AlCrF6 (R-3, #148) by r²SCAN+U → Nv at room temperature 5.2e+20 per cm³, energy separation to the next valence band of the same spin 0.07 eV, energy separation between the spin-up and spin-down valence-band maxima 2.08 eV
C22H16CoN14S2 (P-1, #2) by r²SCAN+rVV10 → Nv at room temperature 5.2e+20 per cm³, energy separation to the next valence band of the same spin 0.12 eV, energy separation between the spin-up and spin-down valence-band maxima 0.62 eV
CsRb2Np3S8 (R3m) by r²SCAN+rVV10 → Nv at room temperature 2.9e+20 per cm³, energy separation to the next valence band of the same spin 0.03 eV, energy separation between the spin-up and spin-down valence-band maxima 0.12 eV
CuFe5(PO4)6 (R3) by r²SCAN+U → Nv at room temperature 4e+20 per cm³, energy separation to the next valence band of the same spin 0.01 eV, energy separation between the spin-up and spin-down valence-band maxima 0.02 eV
Na2MnBr6 (P21/c, #14) by r²SCAN+U+rVV10 → Nv at room temperature 1.1e+20 per cm³, energy separation to the next valence band of the same spin 0.00 eV, energy separation between the spin-up and spin-down valence-band maxima 0.09 eV
V5Se2S6 (C2/m, #12) by r2SCAN → Nv at room temperature 1.1e+20 per cm³, energy separation to the next valence band of the same spin 0.18 eV, energy separation between the spin-up and spin-down valence-band maxima 0.32 eV
KTl2CrBr6 (R-3, #148) by r²SCAN+U+rVV10 → Nv at room temperature 2.4e+19 per cm³, energy separation to the next valence band of the same spin 0.25 eV, energy separation between the spin-up and spin-down valence-band maxima 0.23 eV
CeB12H12 (P31c, #159) by r2SCAN → Nv at room temperature 1.2e+21 per cm³, energy separation to the next valence band of the same spin 0.00 eV
NaV4O8 (Cm, #8) by r²SCAN+U → Nv at room temperature 7e+20 per cm³, energy separation to the next valence band of the same spin 0.04 eV, energy separation between the spin-up and spin-down valence-band maxima 2.00 eV
Li5Ni3Ti2O10 (P-1, #2) by r²SCAN+U → Nv at room temperature 3.1e+20 per cm³, energy separation to the next valence band of the same spin 0.12 eV, energy separation between the spin-up and spin-down valence-band maxima 0.63 eV
CuFeTeO6 (P42nm, #102) by r²SCAN+U → Nv at room temperature 8.8e+19 per cm³, energy separation to the next valence band of the same spin 0.00 eV, energy separation between the spin-up and spin-down valence-band maxima 0.03 eV
CeBr2Cl (P21/m, #11) by r²SCAN+U → Nv at room temperature 1.9e+21 per cm³, energy separation to the next valence band of the same spin 0.00 eV, energy separation between the spin-up and spin-down valence-band maxima 0.69 eV
MgMnF5 (P-1, #2) by r²SCAN+U → Nv at room temperature 3.4e+20 per cm³, energy separation to the next valence band of the same spin 1.11 eV, energy separation between the spin-up and spin-down valence-band maxima 0.09 eV
KEuHgBi (F-43m) by r²SCAN+rVV10 → Nv at room temperature 2.4e+20 per cm³, energy separation to the next valence band of the same spin 0.13 eV, energy separation between the spin-up and spin-down valence-band maxima 0.50 eV
TlV(SO4)2 (R-3, #148) by r²SCAN+U → Nv at room temperature 5.9e+20 per cm³, energy separation to the next valence band of the same spin 0.10 eV, energy separation between the spin-up and spin-down valence-band maxima 1.12 eV
Cs4(O2)6Br (Im-3, #204) by r2SCAN → Nv at room temperature 1.2e+20 per cm³, energy separation to the next valence band of the same spin 0.00 eV, energy separation between the spin-up and spin-down valence-band maxima 0.43 eV
Ba6Ni5O15 (R32, #155) by r²SCAN+U → Nv at room temperature 1.6e+21 per cm³, energy separation to the next valence band of the same spin 0.00 eV, energy separation between the spin-up and spin-down valence-band maxima 0.02 eV
Ac2PuO6 (Pnnm) by r2SCAN → Nv at room temperature 4.1e+20 per cm³, energy separation to the next valence band of the same spin 0.00 eV, energy separation between the spin-up and spin-down valence-band maxima 1.10 eV
Ba2AuF6 (Cmce, #64) by r2SCAN → Nv at room temperature 7.5e+20 per cm³, energy separation to the next valence band of the same spin 0.00 eV, energy separation between the spin-up and spin-down valence-band maxima 1.43 eV
cubic double perovskite barium gadolinium niobate by r2SCAN → Nv at room temperature 1.5e+20 per cm³, energy separation to the next valence band of the same spin 0.00 eV, energy separation between the spin-up and spin-down valence-band maxima 0.14 eV
FeCr2SeS3 (Imm2, #44) by r2SCAN → Nv at room temperature 4.7e+20 per cm³, energy separation to the next valence band of the same spin 0.02 eV, energy separation between the spin-up and spin-down valence-band maxima 0.23 eV
K2PuSbTe4 (P2/m, #10) by r²SCAN+rVV10 → Nv at room temperature 2e+20 per cm³, energy separation to the next valence band of the same spin 0.00 eV, energy separation between the spin-up and spin-down valence-band maxima 0.40 eV
Bi12O16F5 (P-1, #2) by r2SCAN → Nv at room temperature 4.4e+20 per cm³, energy separation to the next valence band of the same spin 0.00 eV, energy separation between the spin-up and spin-down valence-band maxima 0.31 eV
Tl2InVF6 (P-1, #2) by r²SCAN+U → Nv at room temperature 1e+21 per cm³, energy separation to the next valence band of the same spin 0.01 eV, energy separation between the spin-up and spin-down valence-band maxima 0.56 eV